Pd2NiTe2 [Ibam]
functional: DFT-PBEsol
formation energy per atom: -0.3 eV atom⁻¹